First-principles data

| Crystal | Space group | Functional | Remark | Formation energy [eV per atom] |
|---|---|---|---|---|
| Al4Ga2N3P3 | Cm | PBEsol | - | -0.64 |
| MnSnF6 | Fm-3m | r2SCAN | not the ground state | -2.81 |
| K3NbS4 | I-43m | PET-OMAD-S (machine-learned potential) | - | -1.21 |
| Co3NbRu3Ta | P4mm | r2SCAN | - | -0.08 |
| AlCoTa | Imma | HSE06 | - | -0.19 |
| Ba3SnO | Imma | WC | - | -1.65 |
| AlGa3S4SeTe | Cm | PBEsol | - | -0.64 |
| Zr4MoPd | P4/mmm | PBEsol | - | -0.24 |